{"compound": "Al3ZnRu2", "space_group": "No. 65", "method": "r²SCAN", "remark": "without LO-TO splitting", "highest optical phonon frequency at Γ [cm^-1]": 369}